First-principles data

rev-vdW-DF2 predicts that TiP (P63/mmc) (remark: not checked against measurements) has a formation enthalpy (from solid Ti and black phosphorus) of -1.25 eV atom⁻¹.

RPBE//rev-vdW-DF2 predicts that CoO (R3m) (remark: not checked against measurements; has imaginary modes; open d shells are described poorly without a U) has a formation enthalpy of -0.62 eV atom⁻¹. Measurements on CoO (Fm-3m) find a formation enthalpy of -237.9 kJ/mol.

optB88-vdW//rev-vdW-DF2 predicts that Al$_8$Mo$_3$ (C2/m) has a formation enthalpy of -0.33 eV atom⁻¹.

PBEsol on r²SCAN geometries predicts that CMo (P$\bar{6}$m2) has a formation enthalpy (against diamond) of -0.22 eV atom⁻¹.